Computed values

| crystal | space group | theory | result |
|---|---|---|---|
| H5IO6 | P21/c | r2SCAN+rVV10 shifted to the HSE06 gap | static index of refraction (electronic only) 1.70; ε_inf 2.90; RI at 589 nm 1.72; long-wavelength birefringence 0.092; birefringence value (Δn) at λ = 589 nm 0.094; Abbe number 49 |
| monoclinic PdAl₃ | P2₁/m | r2SCAN | optical reflectivity R at 450 nm 66 %; optical reflectivity R at 550 nm 64 %; optical reflectivity R at 633 nm 66 %; optical reflectivity R at 650 nm 66 % |
| orthorhombic GaPu₃S₆ | Cmc2₁ | r2SCAN | VBM offset between the two spin channels 1.31 eV; absolute difference between majority- and minority-spin CBM energies 1.11 eV |
| orthorhombic Ti₆CrRh₅ | Cmmm | r2SCAN | formation energy from the elements -0.7 eV atom⁻¹ |
| V3AuN | Cmmm | r2SCAN | density of states at the Fermi energy including spin-orbit interaction 0.72 per eV per atom |
| NbFe4Zn | F-43m | r2SCAN | 4d-projected local density of states at the Fermi level per eV per niobium atom 0.37; 3d-projected local density of states at the Fermi level per eV per iron atom 0.39; 3d-projected local density of states at the Fermi level per eV per zinc atom 0.011 |
| triclinic ZnMn₃O₁₀ | P1̄ | r2SCAN+U+rVV10 | K/μ 1.62; longitudinal sound velocity 4.70 km s⁻¹; sound velocity vT (shear mode) 2.73 km s⁻¹; average elastic wave velocity vm 3.03 km s⁻¹; Debye temperature θD 388 K; minimal lattice thermal conductivity (k_min) 1.0 W/mK |
| triclinic Na₃BiO(OH)₄·2H₂O | P1̄ | r2SCAN+rVV10 shifted to the HSE06 gap | static index of refraction (electronic only) 1.69; ε_inf 2.84; RI at 589 nm 1.71; long-wavelength birefringence 0.053; birefringence value (Δn) at λ = 589 nm 0.061; Abbe number 35 |
| monoclinic Na₂Dy₂B₂TeO₁₀ | P2₁/c | r2SCAN shifted to the HSE06 gap | refractive index at 589 nm approximately along c* 1.77; n (E ∥ b, λ = 589 nm) 1.77; principal refractive index at 589 nm (5° from a) 1.79 |
| orthorhombic Sr₂IrZn₃ | Fmmm | r2SCAN | plasma energy ħω_p 3.91 eV; √⟨v_F²⟩ 4.81 ×10⁵ m/s; λ × ρ0 17.4 ×10⁻¹⁶ Ω m²; smallest intraband plasma frequency 2.34 eV; max. plasma freq. 4.69 eV; ρλ product along the best axis 12.0 ×10⁻¹⁶ Ω m² |
| La8P3OSe4 | R-3m | r2SCAN+rVV10 | atomic volume 26 Å³/atom |
| monoclinic InCrCl₆ | C2 | r2SCAN+U+rVV10 | minimum Cr–Cl interatomic distance 2.36 Å; minimum In–Cl interatomic distance 2.52 Å |
| monoclinic CoPd₄Pt | C2/m | r2SCAN | plasma energy ħω_p 5.30 eV; √⟨v_F²⟩ 4.31 ×10⁵ m/s; λ × ρ0 9.31 ×10⁻¹⁶ Ω m²; smallest intraband plasma frequency 4.83 eV; max. plasma freq. 5.57 eV; ρλ product along the best axis 8.77 ×10⁻¹⁶ Ω m² |
| triclinic Co₂Ni₅Ir₂ | P1̄ | r2SCAN | formation energy from the elements 0.0 eV atom⁻¹ |
| DyNiGa4 | Cmcm | r2SCAN | 5d-projected local density of states at the Fermi level per eV per dysprosium atom 0.42; 3d-projected local density of states at the Fermi level per eV per nickel atom 0.30; 4s-projected local density of states at the Fermi level per eV per gallium atom 0.048; 4p-projected local density of states at the Fermi level per eV per gallium atom 0.20 |
| monoclinic KCo(SO₄)₂ | C2/m | r2SCAN+U | magnetic moment 0.0 μB per atom |
| monoclinic Rb₂ReO₄ | C2/m | r2SCAN | energy offset ΔE to the next same-spin valence band 0.02 eV |
| Li4Br3Cl | Pmn21 | r2SCAN shifted to the HSE06 gap | static index of refraction (electronic only) 1.64; ε_inf 2.70; RI at 589 nm 1.67; long-wavelength birefringence 0.006; birefringence value (Δn) at λ = 589 nm 0.006; Abbe number 42 |
| cubic K₂NaCoH₆ | Fm3̄m | r2SCAN shifted to the HSE06 gap | static index of refraction (electronic only) 1.73; ε_inf 2.99; RI at 589 nm 1.76; Abbe number 32; threshold energy for direct absorption of 1 per micrometer 5.77 eV; calculated blueshift of the absorption onset from the bandgap 1.74 eV |
| trigonal CsLiPuCl₆ | P3̄1c | r2SCAN+rVV10 | me* (∥ ab) 32 m_e |
| triclinic Ni₇(PO₄)₆ | P1̄ | r2SCAN+U | magnetic moment 0.3 μB per atom |
| tetragonal HfIrPdZn | I4̄m2 | r2SCAN | density of states at the Fermi energy including spin-orbit interaction 0.27 per eV per atom |
| monoclinic RaTaF₇ | P2₁/m | r2SCAN | energy above the convex hull 12 meV per atom; energy of cohesion 5.55 eV atom⁻¹; crystal density 6.50 g/cm^3; DFT+SOC formation energy -3.815 eV atom⁻¹ |
| tetragonal Zr₃PdIn₄ | P4/mmm | r2SCAN | plasma energy ħω_p 4.20 eV; √⟨v_F²⟩ 5.60 ×10⁵ m/s; λ × ρ0 16.2 ×10⁻¹⁶ Ω m²; smallest intraband plasma frequency 3.58 eV; max. plasma freq. 4.49 eV; ρλ product along the best axis 14.1 ×10⁻¹⁶ Ω m² |